DFT results

At the HSE level, honeycomb layered Na₃Co₂SbO₆ shows a calculated band gap E_g of 3.09 eV.
According to BEEF-vdW, Mg15 Th1 in P6̄m2, #187 has a mass per unit volume of 2.54 g/cm^3, an E_hull (compound itself excluded from the hull) of 45 meV per atom and a total DOS at the Fermi energy of 0.45 per eV per atom.
At the r²SCAN level, Cs2SiS3 in C2/m shows a net spin moment of 0.00 μB/atom.
At the r²SCAN level, a neutral tellurium vacancy (VTe) in Ge2 Pd8 Te1 in C2/m, #12 (Te-rich) shows a formation enthalpy of 2.01 eV.